DFT results

Task: estimate the r2SCAN+rVV10 result for Sc5HfSb6 (scandium hafnium antimonide) in C2/m, #12.
Answer: occupation n_3d per Sc atom 1.8, DOS-weighted average of E − E_F over occupied Sc 3d states -2.51 eV, occupation n_5d per Hf atom 2.9, occupation n_5s per Sb atom 1.6, DOS-weighted average of E − E_F over occupied Sb 5s states -9.79 eV and occupation n_5p per Sb atom 4.0

Task: estimate the r²SCAN result for PdAuZn2 intermetallic in P4/mmm, #123.
Answer: occupation n_4d per Pd atom 9.6, DOS-weighted average of E − E_F over occupied Pd 4d states -3.25 eV, occupation n_5d per Au atom 9.8, DOS-weighted average of E − E_F over occupied Au 5d states -5.30 eV, occupation n_3d per Zn atom 10 and DOS-weighted average of E − E_F over occupied Zn 3d states -7.76 eV

Task: estimate the r²SCAN result for AuGe(PO4)2 in C2/m, #12.
Answer: occupation n_5d per Au atom 9.2, occupied Au 5d band centre relative to the VBM -2.26 eV, occupation n_4s per Ge atom 0.6, occupied Ge 4s band centre relative to the VBM -10.46 eV, occupation n_4p per Ge atom 1.0 and occupied Ge 4p band centre relative to the VBM -7.39 eV

Q: What does r²SCAN give for Na4VO4(OH) in Pnma, #62?
A: The occupation n_3d per V atom is 3.0, the occupied V 3d band centre relative to the VBM is -2.62 eV, the occupation n_2p per O atom is 5.0, the occupied O 2p band centre relative to the VBM is -1.40 eV, the occupation n_1s per H atom is 0.3 and the occupied H 1s band centre relative to the VBM is -4.26 eV.

Q: What does r²SCAN give for Na3Np2NbN6 (sodium neptunium niobium nitride) in P-1, #2?
A: The occupation n_2p per N atom is 3.9 and the occupied N 2p band centre relative to the VBM is -3.06 eV.

Q: What does r2SCAN+rVV10 give for C14H10HgN6S2 in C2/c, #15?
A: The occupation n_5d per Hg atom is 9.9, the occupied Hg 5d band centre relative to the VBM is -5.62 eV, the occupation n_2p per C atom is 2.7, the occupied C 2p band centre relative to the VBM is -4.65 eV, the occupation n_2p per N atom is 3.5 and the occupied N 2p band centre relative to the VBM is -3.26 eV.

Q: What does r2SCAN+rVV10 give for C6H22BiCl6N3O in P-1, #2?
A: The occupation n_3p per Cl atom is 5.6 and the occupied Cl 3p band centre relative to the VBM is -1.47 eV.

Task: estimate the r2SCAN+rVV10 result for Rb2ScPuS4 (rubidium scandium plutonium sulfide) in P2/m, #10.
Answer: occupation n_4p per Rb atom 6.0, occupied Rb 4p band centre relative to the VBM -11.76 eV, occupation n_3d per Sc atom 1.5, occupation n_6d per Pu atom 2.1, occupation n_5f per Pu atom 5.3 and occupied Pu 5f band centre relative to the VBM -0.65 eV